## niobium disilicide in P6_222, 0.2 at.% excess Nb
r2SCAN + transition-state theory with r2SCAN vibrations results
remark: this method missed its lab check on diffusion in compounds; a lower path may exist
E_a(Nb, ⊥ c, 300 °C) for net transport, non-tracer: 2.32 eV
base-10 logarithm of the in-plane (basal) diffusion coefficient of Nb for net transport rather than tracer motion, in cm²/s, at 100 °C: -35.9
base-10 logarithm of the in-plane (basal) diffusion coefficient of Nb for net transport rather than tracer motion, in cm²/s, at 300 °C: -24.9
base-10 logarithm of the in-plane (basal) diffusion coefficient of Nb for net transport rather than tracer motion, in cm²/s, at 400 °C: -21.9
pre-exponential factor of the net-transport (non-tracer) diffusion coefficient of Nb in the basal plane: 3e-05 cm²/s
activation volume for Nb diffusion perpendicular to the c axis, net transport rather than tracer: 0.23 atomic volumes